Calculated properties

The (P_Si + Y_Hf) complex in hafnon (HfSiO4) (charge 0, atom: P with 4 O at 1.53 to 1.55 Å, part of the defect) was studied in r2SCAN, where its ground-state q_Bader(P) equals 3.75 e. The P_N defect in 2H-AlN (charge +4, atom: P with 2 N at 1.76 to 1.88 Å and 4 Al at 2.16 to 2.57 Å, part of the defect) was studied in r2SCAN (remark: metastable, as the same atoms form a lower defect), where its ground-state q_Bader(P) equals 0.25 e. Within r2SCAN on r2SCAN+rVV10 geometries, a P atom (in Cl2P; bonded to 2 Cl, and to O of the surface) of reacted PCl3 (split into Cl2P (on Hf and O) and Cl (on Hf)) on clean monoclinic HfO2(-111) surface (at a coverage of 0.76/nm²) (remark: other products may be lower) is found to have a Bader atomic charge q(P) in the electronic ground state of 1.77 e, a P Bader charge (core-hole state, incl. hole charge) of 1.51 e and a Bader electrons gained by the adsorbate upon core-hole creation (overestimates the charge transfer) of 0.51. Within r2SCAN on r2SCAN+rVV10 geometries, a P atom (bonded to 3 H, and to Ga of the surface) of intact adsorbed PH3 on clean GaN(10-10) (at a coverage of 1.01/nm²) is found to have a Bader atomic charge q(P) in the electronic ground state of 1.50 e, a P Bader charge (core-hole state, incl. hole charge) of 0.23 e and a Bader electrons gained by the adsorbate upon core-hole creation (overestimates the charge transfer) of 0.34. A P atom (bonded to 3 H, and to Si of the surface) of intact adsorbed PH3 on bare Si0.5Ge0.5(100), with buckled dimers (p(2×2)) (coverage 0.82 per nm²) was studied in r2SCAN on r2SCAN+rVV10 geometries (remark: one random arrangement of the alloy), where its Bader atomic charge q(P) in the electronic ground state equals 1.29 e, its P Bader charge (core-hole state, incl. hole charge) equals 0.02 e and its Bader electrons gained by the adsorbate upon core-hole creation (overestimates the charge transfer) equals 0.49. The (Cd_In + P_In) complex in cubic InP (F-43m, no. 216) (charge -1, atom: P with 3 In at 2.52 to 2.53 Å, 2.3 Å from the defect) was studied in r2SCAN, where its ground-state q_Bader(P) equals -0.74 e and its defect-induced change in the Bader charge on phosphorus equals 0.08 e.